Simulation summary

ordered Cd0.8Zn0.2Se in R3m by phonons at Γ and the response to a field (r2SCAN+rVV10) -> static dielectric constant used in AMSET 10.0, effective polar phonon frequency in energy units 26 meV
Mo2SeS3 in P3m1 by phonons at Γ and the response to a field (r2SCAN+rVV10) -> static dielectric constant used in AMSET 12.3, effective polar phonon frequency in energy units 39 meV
Mg2AsN3 in Cmc21 by phonons at Γ and the response to a field (r2SCAN) -> static dielectric constant used in AMSET 8.6, effective polar phonon frequency in energy units 89 meV
ordered Sn0.25Ge0.5Si0.25 in I-42d by phonons at Γ and the response to a field (r2SCAN) -> static dielectric constant used in AMSET 16.5, effective polar phonon frequency in energy units 18 meV
ScSb3Te6 in R-3m by phonons at Γ and the response to a field (r2SCAN+rVV10) -> static dielectric constant used in AMSET 55.0, effective polar phonon frequency in energy units 16 meV
bismuth indium telluride Bi3InTe6 in R3m by phonons at Γ and the response to a field (r2SCAN+rVV10) -> static dielectric constant used in AMSET 75.7, effective polar phonon frequency in energy units 14 meV
Sr4SnN4 in P-1 by phonons at Γ and the response to a field (r2SCAN+rVV10) -> static dielectric constant used in AMSET 16.9, effective polar phonon frequency in energy units 47 meV
Bi2AlSe4Br in C2/m by phonons at Γ and the response to a field (r2SCAN+rVV10) -> static dielectric constant used in AMSET 29.3, effective polar phonon frequency in energy units 21 meV
ordered CuGaTe1.5S0.5 in C2 by phonons at Γ and the response to a field (r2SCAN) -> static dielectric constant used in AMSET 13.1, effective polar phonon frequency in energy units 28 meV
Cu2MgSiTe4 in I-42m, temperature: 300, bands: hse06, carriers: electrons, doping: 19 by phonons at Γ and the response to a field (r2SCAN) -> static dielectric constant used in AMSET 10.8, effective polar phonon frequency in energy units 31 meV
calcium copper oxide Ca4Cu2O7 in P21/c by phonons at Γ and the response to a field (r2SCAN+U) -> static dielectric constant used in AMSET 17.3, effective polar phonon frequency in energy units 46 meV
ordered BeTe0.75Se0.25 in P-4m2, temperature: 300, carriers: electrons, doping: 19 by phonons at Γ and the response to a field (r2SCAN+rVV10) -> static dielectric constant used in AMSET 8.1, effective polar phonon frequency in energy units 61 meV
ordered Cd0.5Zn0.5Te in I-42d by phonons at Γ and the response to a field (r2SCAN) -> static dielectric constant used in AMSET 10.7, effective polar phonon frequency in energy units 22 meV
ordered CdSnAs0.5P1.5 in C2 by phonons at Γ and the response to a field (r2SCAN+rVV10) -> static dielectric constant used in AMSET 14.1, effective polar phonon frequency in energy units 35 meV
chalcopyrite CuGaTe2 in I-42d by phonons at Γ and the response to a field (r2SCAN+rVV10) -> static dielectric constant used in AMSET 13.3, effective polar phonon frequency in energy units 25 meV
kesterite Ag2ZnSnTe4 by phonons at Γ and the response to a field (r2SCAN) -> static dielectric constant used in AMSET 13.5, effective polar phonon frequency in energy units 19 meV
indium sulfide In2S3 in R-3c by phonons at Γ and the response to a field (r2SCAN+rVV10) -> static dielectric constant used in AMSET 18.1, effective polar phonon frequency in energy units 36 meV
In2Sb4S9 in P-3c1 by phonons at Γ and the response to a field (r2SCAN+rVV10) -> static dielectric constant used in AMSET 62.1, effective polar phonon frequency in energy units 32 meV
CdBeSe2 in I-42d, temperature: 600, bands: hse06, carriers: electrons, doping: 19 by phonons at Γ and the response to a field (r2SCAN) -> static dielectric constant used in AMSET 9.5, effective polar phonon frequency in energy units 30 meV
CuInTe2 in I-42d by phonons at Γ and the response to a field (r2SCAN+rVV10) -> static dielectric constant used in AMSET 14.0, effective polar phonon frequency in energy units 20 meV
ordered Bi2Te1.5S1.5 in R3m by phonons at Γ and the response to a field (r2SCAN+D4) -> static dielectric constant used in AMSET 67.5, effective polar phonon frequency in energy units 23 meV
Mg2ZnBN3 in P63/mmc by phonons at Γ and the response to a field (r2SCAN) -> static dielectric constant used in AMSET 8.4, effective polar phonon frequency in energy units 68 meV
rubidium bismuth sulfide RbBiS2 in R-3m by phonons at Γ and the response to a field (r2SCAN+rVV10) -> static dielectric constant used in AMSET 41.8, effective polar phonon frequency in energy units 27 meV
In4Sb2S9 in P-3c1 by phonons at Γ and the response to a field (r2SCAN) -> static dielectric constant used in AMSET 38.1, effective polar phonon frequency in energy units 30 meV